Simulation summary

LiNbO3-type NiTiO3, +2% biaxial strain in the (0001) plane by r²SCAN => ε_zz (z normal to the (0001) plane) -1.843 %